First-principles data

In experiments on undoped Si3N4 (amorphous), the band gap is 5.0 eV (stoichiometric). According to HSE, Cd incorporated on the Si sublattice (Cd_Si) in beta-Si3N4 (P63/m) (1/18 substitution) has a computed largest eigenvalue gap in the neighborhood of the Fermi level of 4.136 eV, a computed HOMO-LUMO energy gap ΔEHL of 0.661 eV, a total spin moment ms of the cell of 2 Bohr magnetons and a highest spin moment of any atom of 0.522 Bohr magnetons.
According to HSE, Hg incorporated on the In sublattice (Hg_In) in Ca5In2 (C2/c) (1/8 substitution) has an electronic density of states near the Fermi level (within about 0.4 eV) of 0.495 states/eV per atom.
At the GGA-PBEsol level, Pb incorporated on the Ge sublattice (Pb_Ge) in stannite Cu2CdGeSe4 (1/8 substitution) shows a substitutional energy of 0.58 eV.
According to MACE-MPA-0 (machine-learned potential), Y2IrNi (Amm2) has an incompressibility of 93 GPa.
At the GGA-PBEsol level, a neutral vacancy on the Se sublattice (V_Se) (site 2 of 2) in Sr5SSe4 (I4/mmm) (30-site supercell) (remark: doubtful) shows a total spin moment ms of the cell of 0.256 Bohr magnetons and a highest spin moment of any atom of 0.009 Bohr magnetons.
According to r²SCAN, a neutral vacancy on the Ga sublattice (V_Ga) (next to 4 P) in Ga3Al3P4As2 (Pm) (24-site supercell) has an average displacement of first-nearest-neighbor atoms away from the defect site of 0.016 Å and a greatest distance moved by any host atom of 0.107 Å.
According to MACE-MPA-0 (machine-learned potential), La2Sc4Ge3O2 (I4/mmm) (remark: without LO-TO splitting) has a top zone-centre optical mode of 339 cm⁻¹.
According to GGA-PBEsol, Mg incorporated on the Sc sublattice (Mg_Sc) (site 2 of 2) in Sc2PbZrO6 (R3) (1/8 substitution) has a computed largest eigenvalue gap in the neighborhood of the Fermi level of 3.179 eV and a computed HOMO-LUMO energy gap ΔEHL of 0.000 eV.
According to r²SCAN, a neutral vacancy on the F sublattice (V_F) (6-fold site) in Fr3LuF6 (I4/m) (30-site supercell) (remark: doubtful) has a total spin moment ms of the cell of 0.111 Bohr magnetons and a highest spin moment of any atom of 0.004 Bohr magnetons.
According to HSE, MgOsO4 (Cmmm) has a computed band gap Eg of 1.72 eV.
At the HSE level, a (010)-oriented Y2ScAlO6 surface (P21/c) (11.1 Å thick film) shows a ⟨dNN⟩ of 1.975 Å, a film thickness measured between the outermost atomic centers of 10.09 Å and a minimum nearest-neighbour distance of 1.807 Å.
At the r2SCAN+rVV10 level, Sn incorporated on the C sublattice (Sn_C) in MnCO3 (P2/c) (1/6 substitution) (remark: not the ground state) shows a total spin moment ms of the cell of 30 Bohr magnetons and a highest spin moment of any atom of 4.359 Bohr magnetons.
At the HISS level, a (010)-oriented Pb5SSe3Te surface (Cm) (6.5 Å thick film) shows a computed smallest valence-to-conduction band gap at the same k-point of 1.486 eV.
According to GGA-PBEsol, P incorporated on the Mg sublattice (P_Mg) in güggenite (MgCu2O3) (1/8 substitution) has an electronic density of states near the Fermi level (within about 0.4 eV) of 0.435 states/eV per atom.
According to WC, Cl incorporated on the O sublattice (Cl_O) (site 5 of 7) in LaTi3O7 (P21/m) (1/28 substitution) (remark: doubtful: it includes the strain energy of another functional's geometry) has a substitutional energy of 3.89 eV.
At the r²SCAN level, Mg2CdZnO4 (I-42m) shows a CBM effective mass of 0.27 m0.